DFT results

formula  symmetry  case  functional  remark  result
aqueous Ge–Si oxidation reaction between H2O2 and the Ge(SiH3)(OH)2–SiH3 molecular cluster model of SiGe  -  microsolvated by 4 additional H2O, c(etchant) = 1 mol/L, oxidation in multiple steps  LC-ωPBE-D3(BJ)/SMD//B3LYP-D4  this method missed its lab check  G_rel of the reactant complex (RC) at 25 °C, with the infinitely separated reactants set to zero 16.9 kJ/mol; intermediate Gibbs free energy w.r.t. reactants at infinite separation (unbroken bond, 25 °C) 81.4 kJ/mol; Gibbs energy of the second transition state relative to the separated reactants (Ge-O forms, Ge-Si breaks, O-O breaks and 3 H transfers, 25 °C) 123.0 kJ/mol; Gibbs free energy change from the separated reactants to the product complex at 25 °C -437.9 kJ/mol
the reaction cyclo[C(O)CCHCH2CCHCHCH2]* → cyclo[C(O)CCHCHCCHCHCH2]* + H* on Rh(211)  -  -  harmonic transition-state theory on RPBE//rev-vdW-DF2  -  log10(k1/s⁻¹), forward step, T = 200 °C 6.0; log10(k1/s⁻¹), forward step, T = 300 °C 7.2; log10(k1/s⁻¹), forward step, T = 400 °C 8.0; log10 of the backward rate constant in site⁻¹ s⁻¹ at 300 °C and unit coverages 4.2
W/o-Hf0.5Zr0.5O2/W stack in short circuit ((001)-oriented Pca2_1 film, (110)-oriented metal)  -  8 cation planes thick, ordered alloy, bcc W strained to fit the film, single domain, polarization counted from cubic fluorite, with Si in place of all the outermost cations at its top interface, polarized away from the top interface  r2SCAN+rVV10  the same calculation in HSE06 missed its lab check; an interface reacted  Schottky barrier for electrons ΦBn (P away from the contact) 1.73 eV; Schottky barrier for electrons ΦBn (P toward the contact) 2.02 eV; depth of the valence-band maximum below the electrode Fermi level (P away from the interface) 2.95 eV; hole Schottky barrier height with polarization pointing toward the interface 2.66 eV
IGZO (InGaZnO4)  P2/m  Sb_Ga center, Ga and Zn ordered in rows, charge +1, spin 1/2, about Cs symmetry, nucleus: O with 1 Sb at 2.02 Å and 3 In at 2.25 to 2.27 Å, 2.02 Å from the atom with the most spin  DFT-HSE06  this charge is never the stable one  isotropic hyperfine interaction with the oxygen-17 nucleus -89.6 MHz; ¹⁷O axial hyperfine parameter b with A∥ = a + 2b -15.0 MHz; ¹⁷O quadrupole coupling constant -3.48 MHz; EFG asymmetry parameter η 0.06; net unpaired spin inside the atomic Voronoi polyhedron 0.094 electrons; s-projected spin magnetization within the atom's PAW sphere 0.010 electrons
N on O's site in amorphous In-Ga-Zn oxide (In:Ga:Zn = 4:2:3)  -  at an O site originally bonded to Ga at 1.85 Å, Zn at 1.87 Å, In at 2.14 Å, Fermi level at the conduction band minimum, against ½N2 and ½O2  DFT-r2SCAN  a learned potential made the glass; not checked against measurements, and a related check on crystals missed; a single hole may be bound too weakly; one site in one model  charged-state formation energy (q = 0) 4.54 eV
W(110), with half a layer of O in threefold hollows (2×1)  -  band of the antisymmetric W-O stretch of O bonded to three W (the lower in wavenumber of 2 such; 8 modes per cell), cell area 1.1 nm²  r2SCAN+rVV10  such values missed their lab check in r2SCAN+rVV10  lowest harmonic frequency in the band 377 cm⁻¹; ω_harm (highest mode of the band) 391 cm⁻¹
pair of neutral B and Ge atoms in vacuum  -  most stable electronic state found  scalar-relativistic r2SCAN  -  ε_HOMO(R = 0.8 Å) -7.52 eV; ε_HOMO(R = 0.9 Å) -7.27 eV; ε_HOMO(R = 1 Å) -6.93 eV; ε_HOMO(R = 1.1 Å) -6.56 eV; ε_HOMO(R = 1.2 Å) -6.68 eV; ε_HOMO(R = 1.3 Å) -6.28 eV
unpassivated NiO(100) surface  -  reaction Ni(CH3COO)2* + 2 H* (on O) → Ni vacancy holding 2 H + Ni(CH3COO)2(g) at a top Ni atom (originally bonded to 5 O), 1.38 nm² surface cell  r2SCAN+rVV10  not checked against measurements; a structure isn't fully relaxed; another spin state is close in energy  energy change on desorption of the etch product 3.27 eV